{"formula": "InBiNa₂S₄", "sg": "P2/m", "xc": "HSE12s", "electron effective mass m* [m0]": 0.26}
{"formula": "barium aluminum niobate", "sg": "Fm3̄m", "xc": "rSCAN", "remark": "doubtful", "electron effective mass m* [m0]": 1.07}
{"formula": "Mg₄CsAs₃", "sg": "P4/mmm", "xc": "GGA-PBEsol", "electron effective mass m* [m0]": 0.34}
{"formula": "lithium indium diselenide", "sg": "P4̄m2", "xc": "LMBJ", "electron effective mass m* [m0]": 0.25}
{"formula": "Cd2Be5Te7", "sg": "R3m", "xc": "GGA-PBEsol", "electron effective mass m* [m0]": 0.38}
{"formula": "WPb₃O₆", "sg": "C2/m", "xc": "GGA-PBEsol", "electron effective mass m* [m0]": 0.54}
{"formula": "Zn₂CdBe₂Te₅", "sg": "I4̄m2", "xc": "GGA-PBEsol", "electron effective mass m* [m0]": 0.17}
{"formula": "AuScTe₂", "sg": "R3̄m", "xc": "LAK", "electron effective mass m* [m0]": 0.27}
{"formula": "SnBaTe₂", "sg": "R3̄m", "xc": "r²SCAN", "electron effective mass m* [m0]": 0.23}
{"formula": "ordered K₀.₅Li₀.₅TaO₃", "sg": "Pmm2", "xc": "GGA-PBEsol", "electron effective mass m* [m0]": 0.46}
{"formula": "Ba₂CN₂Cl₂", "sg": "C2/m", "xc": "WC", "electron effective mass m* [m0]": 0.48}
{"formula": "Zn2SiO4", "sg": "Cmc21", "xc": "GGA-PBEsol", "electron effective mass m* [m0]": 0.27}